DFT results

* Ti3P-type Ta3Si, (001) face, outermost layer Ta (out of TaSi), subsurface Si (out of TaSi) and Ta: r²SCAN workfunction 4.38 eV
* OsBa2NaO6 (Fm-3m, no. 225), (111) face, outermost layer Ba, subsurface 3 O: r²SCAN workfunction 3.68 eV
* Al2GaY6 (Immm, no. 71), (110) face, outermost layer Y, subsurface 2 Y: r²SCAN workfunction 2.97 eV
* Ga5PtU (P4/mmm, no. 123), (001) face, outermost layer UGa, subsurface 2 Ga: r²SCAN workfunction 2.93 eV
* Sc5Ir4Si10 (P4/mbm), (110) surface, ending in half a plane of Sc over 2 Si: r²SCAN workfunction 3.81 eV
* Magnéli phase V9O17, (01-1) face, outermost layer VO2, subsurface O and V: r²SCAN workfunction 5.53 eV
* Mn2EuAs2 (P-3m1, no. 164), (10-12) face, outermost layer Eu, subsurface Mn: r²SCAN workfunction 2.64 eV
* AgPdSc2 (P4/mmm, no. 123), (001) face, outermost layer Ag, subsurface Sc: r²SCAN workfunction 4.07 eV
* ZnNiCaSi2 (I-4m2, no. 119), (001) face, outermost layer Si, subsurface NiZn: r²SCAN workfunction 4.74 eV
* RuNb (P4/mmm, no. 123), (001) face, outermost layer Nb, subsurface Ru: r²SCAN workfunction 3.98 eV
* Ti8CN7 (Fm-3m, no. 225), (311) face, outermost layer a half-occupied layer of Ti, subsurface 4 N: r²SCAN workfunction 2.59 eV
* Ti6Mn5Si (Pmmn), (001) surface, ending in Mn over Ti2Si: r²SCAN workfunction 4.19 eV
* Zn3IrCa (P4/nmm, no. 129), (001) face, outermost layer Ir, subsurface 4 Zn: r²SCAN workfunction 4.19 eV
* AlSc5 (Cmmm, no. 65), (110) face, outermost layer Sc, subsurface Sc and Al: r²SCAN workfunction 2.92 eV
* Al18Cr2Mg3 (Fd-3m, no. 227), (110) face, outermost layer Mg2CrAl4, subsurface 5 Al: r²SCAN workfunction 4.14 eV
* AuPd2Ca5 (I4/mcm, no. 140), (110) face, outermost layer a half-occupied layer of Ca4Pd2, subsurface Pd: r²SCAN workfunction 2.73 eV
* Ni2MnMg3 (Fd-3m, no. 227), (110) face, outermost layer 2 Mg, subsurface Mn and Ni: r²SCAN workfunction 3.43 eV
* Pd2TmSi2 (I4/mmm, no. 139), (001) face, outermost layer a half-occupied layer of Si, subsurface 2 Pd: r²SCAN workfunction 4.74 eV
* GaAuV (P4/nmm, no. 129), (001) face, outermost layer Au, subsurface Ga: r²SCAN workfunction 4.45 eV
* Fe3Ga4 (C2/m), (110) surface, ending in half a plane of Fe over half a plane of Fe and Ga: r²SCAN workfunction 4.48 eV
* Ta2C (Pnnm, no. 58), (010) face, outermost layer Ta, subsurface C: r²SCAN workfunction 3.74 eV
* Mn6YGe6 (P6/mmm, no. 191), (10-11) face, outermost layer a half-occupied layer of Y, subsurface Ge: r²SCAN workfunction 3.74 eV
* ZrMoN2 (Pnma), (001) surface, ending in Zr over N: r²SCAN workfunction 3.73 eV
* B2 ZnCu, (111) face, outermost layer a half-occupied layer of Zn, subsurface Cu: r²SCAN workfunction 4.46 eV
* CaCo2Ga3 (Cmcm), (001) surface, ending in CaGa3 over 2 Co: r²SCAN workfunction 3.19 eV
* Sr2IrPd3Sn4 (P-4m2), (001) surface, ending in half a plane of Sr over Sn: r²SCAN workfunction 2.18 eV
* V2Se (C2/m, no. 12), (201) face, outermost layer Se, subsurface V and V: r²SCAN workfunction 4.05 eV
* Ga3Fe3Mn2 (Pmmm, no. 47), (100) face, outermost layer Mn2Fe2, subsurface FeGa3: r²SCAN workfunction 4.20 eV
* Ag2LaF6 (C2/m, no. 12), (001) face, outermost layer Ag, subsurface F: r²SCAN workfunction 6.79 eV
* BiAgCa (P63mc, no. 186), (0001) face, outermost layer a half-occupied layer of Ca, subsurface Ag: r²SCAN+rVV10 workfunction 2.18 eV
* Ag2Y (I4/mmm, no. 139), (101) face, outermost layer Ag, subsurface Y: r²SCAN workfunction 4.10 eV
* Zr2N (P42/mnm, no. 136), (001) face, outermost layer Zr2N, subsurface Zr2N: r²SCAN workfunction 3.07 eV